formula	symmetry	case	theory	remark	surface energy [J/m²]
(010)-oriented Ag5Cu surface	#8	slab thickness = 7.1 Å	GGA-PBEsol	-	1.22
(110)-oriented Hf2Zr2N3 surface	#12	slab thickness = 9.2 Å	PET-MAD-S 1.6 (machine-learned potential)	-	2.51
(110)-oriented InSnI3 surface	#12	slab thickness = 8.6 Å	r²SCAN-L	doubtful: it includes the strain energy of another functional's geometry	0.10
(110)-oriented AuAl surface	#140	slab thickness = 12.3 Å	PET-MAD-S 1.6 (machine-learned potential)	-	0.65
(001)-oriented IrBiSe surface	#198	slab thickness = 9.4 Å	GGA-PBEsol	-	1.02
TiFeP	P-62m	(10-10) surface, 5.1 Å film	r²SCAN	doubtful: the reference from which the result counts may be unsound	2.20
(11-20)-oriented Ti2NAs surface	#160	slab thickness = 9.4 Å	HSE	doubtful: it includes the strain energy of another functional's geometry	1.86
(100)-oriented Pd3Au2AgSn6 surface	#12	slab thickness = 13.2 Å	HISS	doubtful: it includes the strain energy of another functional's geometry	0.96
(100)-oriented Ti3Pd7 surface	#12	slab thickness = 13.7 Å	PET-OMAD-S (machine-learned potential)	-	2.01
(010)-oriented Rb2HOCl surface	#11	slab thickness = 6.6 Å	SevenNet-l3i5 (machine-learned potential)	-	0.23
(010)-oriented CoCu4Al5 surface	#12	slab thickness = 8.0 Å	HISS	doubtful: it includes the strain energy of another functional's geometry	1.63
(100)-oriented γ-SrRh2As2 surface	-	slab thickness = 4.0 Å	HSE	doubtful: it includes the strain energy of another functional's geometry	1.01
MgZn2Se2Te	Imm2	(100) surface, 6.2 Å film	PET-OMat-S (machine-learned potential)	-	0.29
NbRu3Ge2	P4/mmm	(110) surface, 8.5 Å film	r²SCAN+D3(BJ)+SOC	-	2.03
(010)-oriented MgZn2S2Te surface	#44	slab thickness = 10.2 Å	MS0	doubtful: it includes the strain energy of another functional's geometry	0.44
(100)-oriented Sr2TaO4 surface	#139	slab thickness = 6.0 Å	HSE	doubtful: it includes the strain energy of another functional's geometry	0.93
(010)-oriented Rb2H2Te surface	#15	slab thickness = 11.8 Å	HSE	-	0.18
(010)-oriented TiCo3Al2 surface	#65	slab thickness = 6.1 Å	r²SCAN	-	2.45
KTlCdSnTe4	I222	(010) surface, 16.8 Å film	GGA-PBEsol	-	0.19
(10-10)-oriented Y3PtPd2In3 surface	#189	slab thickness = 19.7 Å	HSE	doubtful: it includes the strain energy of another functional's geometry	1.33
(0001)-oriented V4Mo3 surface	#166	slab thickness = 12.4 Å	rMS-RPBEl	doubtful: it includes the strain energy of another functional's geometry	3.13
(11-20)-oriented MgLaPd4In2 surface	#166	slab thickness = 9.1 Å	GGA-PBEsol	-	1.15
(110)-oriented Rh3Cu4 surface	#139	slab thickness = 5.7 Å	DFT-LDA	doubtful: it includes the strain energy of another functional's geometry	2.73
(11-20)-oriented HgZn2S2Se surface	#156	slab thickness = 9.9 Å	GGA-PBEsol	-	0.33